First-principles data

## NbSe2 [P63/mmc]
optB86b-vdW results
mean density of states in a window of roughly ±0.4 eV centred on EF: 0.632 states/eV per atom

## V4Ni2P3 [Amm2], (010) surface, 20.9 Å film
PBEsol results
WF: 4.21 eV

## Zr2PS2 [R-3m, No. 166], two-dimensional crystal, 2 monolayers
r2SCAN+D3(BJ) results
mean nearest-neighbour distance: 2.578 Å
z_max − z_min of the atomic positions: 14.93 Å
mean interlayer d-spacing: 8.921 Å

## TaNbMo6 [P4/mmm, No. 123], tungsten replacing niobium (W_{Nb}), on 1 of 4 sublattice sites
LDA results
mean density of states in a window of roughly ±0.4 eV centred on EF: 0.512 states/eV per atom

## ZnRu7Si8 [Fd-3m], far pair
LDA results
mean density of states in a window of roughly ±0.4 eV centred on EF: 0.259 states/eV per atom

## In5NAs3Sb [R3m, No. 160], (11-20)-oriented surface, t_film = 4.2 Å
HSE06 results
remark: doubtful: it includes the strain energy of another functional's geometry
surface energy: 0.24 J/m2

## AgIn5S4Se4 [P-42m, No. 111], arsenic replacing selenium (As_{Se}), on 1 of 8 sublattice sites
HSE06 results
remark: doubtful: it includes the strain energy of another functional's geometry
substitution energy E_sub: 1.71 eV

## Ti13Ni2 [P-1, No. 2], (110)-oriented surface, t_film = 8.3 Å
r2SCAN+rVV10 results
WF: 3.70 eV

## AmOBr (americium(III) oxybromide), two-dimensional crystal
HSE03 results
maximum site-projected spin moment: 5.358 μB

## Mg4SeTe3 [R3m, No. 160], (11-20)-oriented surface, t_film = 8.9 Å
HSEsol results
theoretical bandgap energy: 3.28 eV

## ScAgTe2 [P-3m1, No. 164]
HSE06 results
theoretical width of the largest electronic gap close to EF: 0.907 eV
theoretical energy gap between occupied and unoccupied states: 0.907 eV

## Cd2ZnS3 [Pmn2_1, No. 31], neutral cadmium monovacancy (V_{Cd}) (site 2 of 2), 24 atoms/cell
HSE06 results
remark: doubtful: the moment doesn't fit the electron count, so bands are partly filled on this k-mesh
theoretical width of the largest electronic gap close to EF: 1.562 eV
theoretical energy gap between occupied and unoccupied states: 0.000 eV
total spin magnetic moment of the cell: 1 μB
maximum site-projected spin moment: 0.257 μB

## YSc2InN4 [Imma]
r2SCANh results
theoretical width of the largest electronic gap close to EF: 1.836 eV
theoretical energy gap between occupied and unoccupied states: 1.836 eV

## TaCuAl6 [P4/mmm, No. 123], neutral aluminum monovacancy (V_{Al}) (next to 8 Al, 2 Cu and 2 Ta), 32-atom simulation cell, with respect to the elemental phases
PBEsol results
formation energy E_f: 0.63 eV

## Rb2ZrCl4Br2 [C2/m], (010) surface, 7.2 Å film
optPBE-vdW results
remark: doubtful: it includes the strain energy of another functional's geometry
surface energy: 0.19 J/m2

## Hf2TaTiV4Ge4 [Amm2]
LDA results
remark: doubtful: the average over energy may be far from the value at the Fermi level itself, and can even change the other way
mean density of states in a window of roughly ±0.4 eV centred on EF: 0.510 states/eV per atom

## Heusler TiFe2Si, (110)-oriented surface, t_film = 6.0 Å
PBEsol results
remark: doubtful
surface energy: 2.95 J/m2

## Sc2In3 [P4/m, No. 83], (100)-oriented surface, t_film = 10.6 Å
r2SCAN results
mean nearest-neighbour distance: 3.057 Å
height difference between the highest and lowest nuclei in the film: 9.762 Å
shortest interatomic contact: 2.973 Å

## Mn2Co3Si [Cmmm], (010) surface, 6.0 Å film
HSE06 results
theoretical bandgap energy: 0.00 eV

## MgHfPt2Bi2 [Fdd2, No. 43], neutral native hafnium interstitial (Hf_{i}), 24 atoms/cell
HSE06 results
theoretical energy gap between occupied and unoccupied states: 0.000 eV

## Tl2Cu2ZrS4 [C2/m]
r2SCAN results
theoretical bandgap energy: 0.43 eV

## Ti6Pb2O [P-3m1, No. 164], tin replacing lead (Sn_{Pb}), on 1 of 6 sublattice sites
rMS-RPBEl results
mean density of states in a window of roughly ±0.4 eV centred on EF: 0.975 states/eV per atom

## Mg3Cd2HgS6 [Cm, No. 8], gallium replacing cadmium (Ga_{Cd}) (site 2 of 2), on 1 of 6 sublattice sites
r2SCAN results
substitution energy E_sub: 1.10 eV

## B2NP [Pmc2_1, No. 26], (110)-oriented surface, t_film = 12.5 Å
HSE06 results
E_vac − E_CBM: 3.82 eV

## Hf2S (dihafnium sulfide) [P-3m1, No. 164], (11-20)-oriented surface, t_film = 10.3 Å
HSE06 results
mean density of states in a window of roughly ±0.2 eV centred on EF: 0.362 states/eV per atom

## V4MoIr5 [P4/mmm, No. 123], (110)-oriented surface, t_film = 3.9 Å
PBEsol results
remark: doubtful
mean density of states in a window of roughly ±0.2 eV centred on EF: 1.210 states/eV per atom

## GdNiAl4Ge2 [R-3m, No. 166]
HSE06 results
remark: doubtful
spin polarization near EF: 5.36 %

## Zr3Co2Zn [P4/mmm, No. 123], neutral zinc monovacancy (V_{Zn}), 24 atoms/cell
r2SCAN results
spin polarization near EF: 40.05 %
maximum site-projected spin moment: 1.579 μB

## CdI2 (cadmium diiodide) [P-3m1, No. 164], zinc replacing cadmium (Zn_{Cd}) (site 3 of 3), on 1 of 12 sublattice sites
r2SCAN+D3(BJ) results
lattice constant a: 4.240 Å
c lattice constant: 27.59 Å
⟨d⟩ from the doped site to its 6 NNs: 2.876 Å
relative change in mean atomic volume: -0.957 %

## PtPd6Ag2 [C2/m, No. 12]
EAM (force field) results
remark: without LO-TO splitting
highest phonon wavenumber at q = 0 (without LO–TO splitting): 199 cm⁻¹

## B3N2As [R32]
HSE06+D3(BJ) results
E_f: -0.54 eV per atom

## V2NAs [P6_3/mmc, No. 194]
PBEsol results
compression modulus: 224 GPa